tetragonal Pd5CuIn4 (space group P4/mmm, No. 123); DFT-PBEsol; enthalpy of formation: -0.47 eV atom⁻¹